Simulation summary

[HSE06 hybrid DFT] LaZn5Ga7 (space group C2) (remark: doubtful): electronic DOS in a window of about ±0.4 eV centered on the Fermi energy = 0.305 states/eV per atom
[rev-vdW-DF2] Ni8Sn2Sb (space group Immm): electronic DOS in a window of about ±0.4 eV centered on the Fermi energy = 0.778 states/eV per atom
[r2SCAN meta-GGA] Ca2Pd3Zn (space group R-3m), Zr replacing Ca, 1 of 8 replaced: electronic DOS in a window of about ±0.4 eV centered on the Fermi energy = 0.438 states/eV per atom
[DFT (PBEsol)] MgSc2Sn (space group P4/mmm): electronic DOS in a window of about ±0.4 eV centered on the Fermi energy = 0.955 states/eV per atom
[DFT (PBEsol)] IrCu7 (space group P4/mmm), neutral missing Ir atom, supercell size: 32 atoms: electronic DOS in a window of about ±0.4 eV centered on the Fermi energy = 0.524 states/eV per atom
[OFR2] Ti6MoCo5 (space group Immm): electronic DOS in a window of about ±0.4 eV centered on the Fermi energy = 0.679 states/eV per atom, spin polarization P close to the Fermi level = 42.95 %, largest atomic spin magnetic moment = 0.973 Bohr magnetons
[optB88-vdW] Ti3NbN (space group Pm-3m): electronic DOS in a window of about ±0.4 eV centered on the Fermi energy = 0.718 states/eV per atom
[vdW-DF3-opt1] BaPtBi3 (space group P1), La replacing Ba, 1 of 6 replaced: electronic DOS in a window of about ±0.4 eV centered on the Fermi energy = 0.506 states/eV per atom
[BEEF-vdW] ZrNb3N4 (space group P-6m2), P replacing N (next to 6 Nb), 1 of 16 replaced: electronic DOS in a window of about ±0.4 eV centered on the Fermi energy = 0.302 states/eV per atom
[DFT (PBEsol)] Rh2PtIn (space group I4/mmm): electronic DOS in a window of about ±0.4 eV centered on the Fermi energy = 1.084 states/eV per atom
[HSE06 hybrid DFT] Pt7Ag (space group Fm-3m), neutral H interstitial, 32-atom cell: electronic DOS in a window of about ±0.4 eV centered on the Fermi energy = 0.869 states/eV per atom
[r2SCAN+rVV10] Sc4Li2Al3Ga (space group Amm2): electronic DOS in a window of about ±0.4 eV centered on the Fermi energy = 0.689 states/eV per atom, alloy formation enthalpy from the P4/mbm parent compounds Sc2LiGa2 and Sc2LiAl2 = 1.571 meV atom⁻¹